Calculated properties

We ran HSE06+SOC on free holes in Ca2ZnWN4 in Pmn2_1 and found that its Seebeck coefficient at 900 K (doping 1e+18 per cm³) is 861 μV/K, its Seebeck coefficient at 900 K (doping 1e+19 per cm³) is 662 μV/K, its Seebeck coefficient at 900 K (doping 1e+20 per cm³) is 464 μV/K and its Seebeck coefficient at 900 K (doping 1e+21 per cm³) is 267 μV/K.